Q: What does TASK give for Ni on Si's site near the interface of pseudomorphic Si0.75Ge0.25 on Si(001) (2.1 Å into the Si0.75Ge0.25 from interface 1, at a site bonded to 4 Si) (remark: one site in one model; shallow levels aren't counted)?
A: The stable charge state at the VBM of Si0.75Ge0.25 is 0.00 e and the stable defect charge state at E_F = E_C of Si0.75Ge0.25 is -2 e.

Q: What does DFT (r2SCAN) give for a Ge vacancy near the SiO2/Si0.75Ge0.25(110) interface (Si0.75Ge0.25 strained to Si) (6.5 Å into the Si0.75Ge0.25 from interface 2, at a site bonded to 1 Ge + 3 Si) (remark: one site in one model; shallow levels aren't counted; includes a wider rearrangement of the stack)?
A: The stable charge state at the VBM of Si0.75Ge0.25 is 0.00 e and the stable defect charge state at E_F = E_C of Si0.75Ge0.25 is -1 e.